Simulation summary

Mn3Al2Ge (C2/m); r2SCAN; cell volume per atom: 13.9 Å³ per atom
Ni5Ge (Cmme, No. 67); r2SCAN; shear modulus G: 81 GPa; elastic modulus: 216 GPa
CaNd63 (Fm-3m); r2SCAN; E_f: 0.02 eV per atom
CaIn2 (P63/mmc); r2SCAN; shear modulus G: 34 GPa; elastic modulus: 81 GPa
X2-Y2SiO5 (C2/c); r2SCAN; net spin moment: 0.00 μB/atom
Mo2Hg3O9 (P21/m, No. 11); HSE06 (remark: without LO-TO splitting); highest phonon wavenumber at q = 0 (without LO–TO splitting): 1000 1/cm
Al4NiBa (Pmma, No. 51); r2SCAN; net spin moment: 0.00 μB/atom
GaUGe2 (P4/mmm, No. 123); r2SCAN; largest local moment: 1.88 Bohr magnetons; saturation magnetisation μ_0M_s: 0.00 T; spin polarization ratio at the Fermi energy (absolute value): 0.00 %; ferromagnetic stabilization energy relative to the lowest competing magnetic order: -75 meV per magnetic atom
Ti3Re2Ag (P4/mmm); r2SCAN; calculated band-gap energy: 0.00 eV
Ag2Pd5Nb (I4/mmm, No. 139); r2SCAN; density: 11.11 g cm⁻³; decomposition energy (negative if stable): 1 meV/atom; cohesion energy: 4.35 eV per atom; total density of states (TDOS) at E_F: 0.33 per eV per atom
Hf5BSb3 (P63/mcm, No. 193); r2SCAN; E_f: -0.68 eV per atom
Sn3CoLi2O8 (R-3m, No. 166); r2SCAN; cell volume per atom: 12.0 Å³ per atom
Lu5NiPb3 (P63/mcm), (21-30) surface, no spin; r2SCAN+rVV10; vacuum work function: 4.08 eV
Bi2Te3 (C2/m), (10-1) surface; r2SCAN+rVV10 (remark: perhaps lowered by a distortion); surface energy σ: 0.24 J/m2
SrO3 (Aea2, No. 41); r2SCAN; E_f: -1.51 eV per atom
TiNbCu (P4/nmm); r2SCAN; density: 7.33 g cm⁻³; decomposition energy (negative if stable): 21 meV/atom; cohesion energy: 5.08 eV per atom; total density of states (TDOS) at E_F: 0.88 per eV per atom